| formula | symmetry | system | functional | mean atomic volume [Å³/atom] |
|---|---|---|---|---|
| ordered Cd0.25Zn0.75Se0.5Te0.5 | No. 6 | under 1 GPa pressure | r2SCAN+D4 | 26.2 |
| ordered In0.75Ga0.25P | No. 65 | - | MACE-MPA-0 (machine-learned potential) | 20.1 |